Calculated properties

4H-silicon carbide, As_Si–N_i pair, 4H polytype, charge +1, spin 1/2, on the quasi-cubic site of Si, about C1 symmetry, nucleus: C with 4 Si at 1.86 to 1.89 Å, 2.81 Å from the atom with the most spin by HSE -> smallest-magnitude principal value of the ¹³C hyperfine tensor 13.7 MHz, ¹³C hyperfine tensor eigenvalue with the second-largest absolute value 13.9 MHz, principal ¹³C hyperfine coupling constant of largest magnitude 22.9 MHz, core contribution to A_iso(¹³C) -2.65 MHz
diamond (carbon), Cu_C defect, charge -1, spin 1, about C2v symmetry, nucleus: C with 3 C at 1.47 to 1.50 Å and 1 Cu at 1.77 Å, 1.77 Å from the atom with the most spin, mean of 2 alike by HSE -> smallest-magnitude principal value of the ¹³C hyperfine tensor -0.01 MHz, ¹³C hyperfine tensor eigenvalue with the second-largest absolute value -0.72 MHz, principal ¹³C hyperfine coupling constant of largest magnitude 23.9 MHz, core contribution to A_iso(¹³C) -9.24 MHz
β-silicon nitride, C_N–O_i pair, charge +2, spin 1/2, on the N site with 3 Si at a mean 1.73 Å, about C1 symmetry, nucleus: C with 1 O at 1.38 Å, 1 N at 1.46 Å and 1 Si at 1.85 Å, part of the defect and with the most spin by HSE -> smallest-magnitude principal value of the ¹³C hyperfine tensor 43.7 MHz, ¹³C hyperfine tensor eigenvalue with the second-largest absolute value 44.3 MHz, principal ¹³C hyperfine coupling constant of largest magnitude 275 MHz, core contribution to A_iso(¹³C) -89.2 MHz
α-quartz silica (P3221, No. 154), C_O–P_Si pair, charge 0, spin 1/2, about C1 symmetry, nucleus: C with 1 P at 1.64 Å and 1 Si at 1.77 Å, part of the defect and with the most spin by HSE -> smallest-magnitude principal value of the ¹³C hyperfine tensor -6.59 MHz, ¹³C hyperfine tensor eigenvalue with the second-largest absolute value -8.62 MHz, principal ¹³C hyperfine coupling constant of largest magnitude 190 MHz, core contribution to A_iso(¹³C) -73.7 MHz
sapphire (aluminum oxide), C_O–H_i pair, charge 0, spin 1/2, about C1 symmetry, nucleus: C with 1 H at 1.09 Å and 4 Al at 1.96 to 2.08 Å, part of the defect and with the most spin by HSE -> smallest-magnitude principal value of the ¹³C hyperfine tensor -17.2 MHz, ¹³C hyperfine tensor eigenvalue with the second-largest absolute value -18.6 MHz, principal ¹³C hyperfine coupling constant of largest magnitude 184 MHz, core contribution to A_iso(¹³C) -74.7 MHz
disilicon dinitride oxide (Cmc21, No. 36), C_N–V_N pair, charge -1, spin 1/2, about C1 symmetry, nucleus: C with 3 Si at 1.76 Å, part of the defect, 3.06 Å from the atom with the most spin by HSE -> smallest-magnitude principal value of the ¹³C hyperfine tensor -3.15 MHz, ¹³C hyperfine tensor eigenvalue with the second-largest absolute value -3.63 MHz, principal ¹³C hyperfine coupling constant of largest magnitude -4.94 MHz, core contribution to A_iso(¹³C) 0.82 MHz
silicon, C_Si–H_i pair, charge 0, spin 1/2, about C3v symmetry, nucleus: C with 1 H at 1.12 Å and 3 Si at 1.97 Å, part of the defect, 3.26 Å from the atom with the most spin by HSE -> smallest-magnitude principal value of the ¹³C hyperfine tensor 76.8 MHz, ¹³C hyperfine tensor eigenvalue with the second-largest absolute value 76.8 MHz, principal ¹³C hyperfine coupling constant of largest magnitude 96.8 MHz, core contribution to A_iso(¹³C) -5.90 MHz
wurtzite AlN (P63mc), C on Al's site, charge -2, spin 1/2, about Cs symmetry, nucleus: C with 2 N at 1.53 Å and 2 Al at 2.13 Å, part of the defect and with the most spin by HSE (remark: this charge is never the stable one) -> smallest-magnitude principal value of the ¹³C hyperfine tensor 185 MHz, ¹³C hyperfine tensor eigenvalue with the second-largest absolute value 185 MHz, principal ¹³C hyperfine coupling constant of largest magnitude 401 MHz, core contribution to A_iso(¹³C) -79.7 MHz